Computed values

Formula  Space group  Case  Method  Remark  Result
Sr2PbSnO  P4/mmm  -  SevenNet-l3i5 (machine-learned potential)  doubtful: the cell and its end members may not have kept one structure  excess enthalpy over a mechanical mixture of Pm-3m Sr3SnO and Pm-3m Pb3SnO -88.84 meV atom⁻¹
Si2C (disilicon carbide)  I4_1/amd  -  r2SCAN-L  -  volume per atom 13 Å^3/atom
Zr3ZnO  Cmcm  -  r2SCAN  -  cell parameter a 3.405 Å; b lattice parameter 11.23 Å; length of lattice vector c 8.856 Å; ρ 6.963 g/cm3; average nearest-neighbor distance ⟨dNN⟩ 2.385 Å; shortest interatomic distance 2.282 Å
Rh2O3  Pbcn  (100) surface, 10.8 Å film  HSE06  -  E_vac − E_VBM 5.5 eV
ordered Sn0.125Ge0.875  Pm  phosphorus incorporated on the germanium sublattice (site 14 of 14), 3.57% P substitution  r2SCAN  -  electronic density of states near the Fermi level (within about 0.4 eV) 0.134 states/eV per atom
RuRhAl12  Amm2  neutral N interstitial, 28-atom cell  r2SCAN  -  electronic density of states near the Fermi level (within about 0.4 eV) 0.259 states/eV per atom
YAgS2(001) surface  P-42_1m  16.3 Å thick film  r2SCAN  -  surface energy γ 0.6 J/m²
Cd2Hg2SSe3  Amm2  -  LAK  -  electron effective mass m* 0.05 m_e